Simulation summary

GGA-PBEsol gives HfZrV6Ge4 (Amm2, No. 38) (remark: without LO-TO splitting) a top optical phonon of 346 cm⁻¹. MACE-MPA-0 (machine-learned potential) gives ZrFeRhTl (F-43m) (remark: without LO-TO splitting) a top optical phonon of 165 cm⁻¹. SevenNet-l3i5 (machine-learned potential) gives FePdNi (Amm2) (remark: without LO-TO splitting) a top optical phonon of 275 cm⁻¹. MACE-MPA-0 (machine-learned potential) gives BaTi2AlO6 (Cm) (remark: without LO-TO splitting) a top optical phonon of 734 cm⁻¹. GGA-PBEsol predicts that dipotassium trisulfide (Cmc2_1, No. 36) (+2.4% axial strain along [100] at fixed cross-section) (remark: without LO-TO splitting) has a top optical phonon of 449 cm⁻¹. PET-MAD-S 1.6 (machine-learned potential) predicts that PbSn2ZnSe4 (P4mm) (remark: without LO-TO splitting) has a top optical phonon of 184 cm⁻¹. PET-MAD-S 1.6 (machine-learned potential) predicts that NbInF3 (Pm-3m, No. 221) (remark: without LO-TO splitting) has a top optical phonon of 414 cm⁻¹. GGA-PBEsol predicts that Ti4VAl3 (I4/mmm, No. 139) (remark: without LO-TO splitting) has a top optical phonon of 358 cm⁻¹. r²SCAN predicts that CmPt2 (Fd-3m) (at 12 GPa) (remark: without LO-TO splitting) has a top optical phonon of 252 cm⁻¹. SevenNet-0 (machine-learned potential) gives silver hydrogen difluoride (P6_3/mmc, No. 194) (remark: without LO-TO splitting) a top optical phonon of 1527 cm⁻¹. r²SCAN+rVV10 gives HfReS2Se2 (P-3m1, No. 164) (remark: doubtful; without LO-TO splitting) a top optical phonon of 335 cm⁻¹. MACE-MPA-0 (machine-learned potential) gives Hg2ZnTe3 (I4/mmm) (remark: without LO-TO splitting) a top optical phonon of 100 cm⁻¹.